Calculated properties

[r2SCAN] ordered Sr0.2Ca0.8S (space group C2/m), absolute temperature 300 K: frequency below which heat is carried in 100 nm grains (50%) = 113 cm-1, frequency below which heat is carried in 100 nm grains (90%) = 207 cm-1
[r2SCAN] InGa3N4 (space group Cm): electronic permittivity = 6.02, ionic permittivity = 4.85, refractive index = 2.45, birefringence = 0.048, reflectance below the gap = 0.177, electronic polarisability = 14.8 Å³ per formula unit
[r2SCAN + spin-orbit coupling] AsCdPSn (space group I2_12_12_1) (remark: The undoped crystal's own electrons and holes change the coefficient by 10 μV/K or more up to 10¹⁸ per cm³ at 600 K and up to 10¹⁹ at 900 K, and the second set's often at heavier doping and lower temperature too. Those values, of which some even have their sign reversed, hang on the gap, and on giving electrons and holes the same relaxation time. r2SCAN usually makes a gap too narrow. HSE06 gives these bands a gap of 0.75 eV): undoped conductivity over relaxation time (300 K) = 0.00052 ×10¹⁸ per Ω m s, undoped conductivity over relaxation time (600 K) = 0.067 ×10¹⁸ per Ω m s, undoped conductivity over relaxation time (900 K) = 0.41 ×10¹⁸ per Ω m s
[r2SCAN+rVV10 and r2SCAN] HgTe3Zn2 (space group Cc): largest shear thickness coupling k2 = 0.1 %, largest clamped film e31f = 0.05 C/m², largest harvesting figure = 0 GPa
[r2SCAN+U and HSE06] Bi3Fe3O12SrTi (space group R3) (remark: signs depend on the cell's orientation): piezoelectric strain coefficient (d11) = 2.9 pC/N, piezoelectric strain coefficient (d14) = 4.6 pC/N, piezoelectric strain coefficient (d15) = -105 pC/N, piezoelectric strain coefficient (d22) = 25.5 pC/N, piezoelectric strain coefficient (d31) = -3.9 pC/N, piezoelectric strain coefficient (d33) = -18.9 pC/N
[r2SCAN+U] KCrF3 (space group C2/m): isochoric specific heat at 298 K = 0.751 J/(g K)
[HSE06 + spin-orbit coupling] Au2F8Mg (space group P2_1/c), holes (remark: The holes are so heavy that they may hop rather than move in bands, which the calculation assumes): highest power factor over relaxation time (300 K) = 19 ×10¹⁰ W/(m K² s), highest power factor over relaxation time (600 K) = 26 ×10¹⁰ W/(m K² s), highest power factor over relaxation time (900 K) = 25 ×10¹⁰ W/(m K² s)
[r2SCAN+rVV10] BaSb2F12 (space group P-1): rms displacement along one axis at 0 K (Ba) = 0.040 Å, rms displacement along one axis at 0 K (Sb) = 0.037 Å, rms displacement along one axis at 0 K (F) = 0.067 Å